According to r²SCAN+rVV10, GaOF in I-42d (spin polarization neglected) has a formation energy from the elements of -2.48 eV/atom.
According to r2SCAN, Sm9Si2As8 in R-3m has a formation energy from the elements of -1.62 eV/atom.
At the r2SCAN level, CoPd2 in I4/mmm shows a formation energy from the elements of -0.03 eV/atom.
According to r²SCAN+rVV10, PbSbTeSeI in R-3m has a formation energy from the elements of -0.44 eV/atom.
According to r²SCANh, Zn16IrP7N24 in Pm has a formation energy from the elements of -0.45 eV/atom.
According to r2SCAN, Hf5Be2C4 in P63/mmc has a formation energy from the elements of -0.81 eV/atom.
According to r2SCAN, KTb3Cu8Si8 in P4/mmm has a formation energy from the elements of -0.46 eV/atom.
At the r2SCAN level, Sc2Se3 in Fddd shows a formation energy from the elements of -1.97 eV/atom.
At the r²SCAN+rVV10 level, Zr2N2Te in Pnma shows a formation energy from the elements of -1.45 eV/atom.
At the r2SCAN level, Ca3Lu2O6 in C2/m shows a formation energy from the elements of -3.42 eV/atom.
At the r²SCAN+rVV10 level, NaSc36As32Te8 in P3m1 shows a formation energy from the elements of -1.53 eV/atom.
At the r2SCAN level, RbNa3Lu4Hf2O12 in C2/m shows a formation energy from the elements of -3.23 eV/atom.
According to HSE06, Fe2O3 in Imm2 has a formation energy from the elements of -1.68 eV/atom. In experiments on Fe2O3 (R-3c), the formation enthalpy is -824.2 kJ/mol.
At the r²SCAN+U level, MgAs2O4 in P42/mbc shows a formation energy from the elements of -1.91 eV/atom.
According to r2SCAN, Li3Zr16Zn29 in R32 has a formation energy from the elements of -0.33 eV/atom.
At the r2SCAN level, GeAs2O5 in P21 shows a formation energy from the elements of -1.42 eV/atom.
At the r²SCANh level, Zn16ReP7N24 in Cm shows a formation energy from the elements of -0.49 eV/atom.
At the r2SCAN level, InAlO3 in R32 shows a formation energy from the elements of -2.48 eV/atom.
According to r²SCAN+rVV10, HgBeO2 in P1 has a formation energy from the elements of -1.66 eV/atom.
At the rev-vdW-DF2 level, BiReO5 in P-1 shows a formation energy from the elements of -1.59 eV/atom.
At the r2SCAN level, ZrGe2 in I41/amd shows a formation energy from the elements of -0.62 eV/atom.
According to r2SCAN, AuCO3 in Cmcm has a formation energy from the elements of -0.74 eV/atom.
According to r²SCAN+rVV10, Pt3CuAg5 in Cmcm has a formation energy from the elements of 0.00 eV/atom.
At the r2SCAN level, TaMoSe2S2 in P2/c shows a formation energy from the elements of -0.95 eV/atom.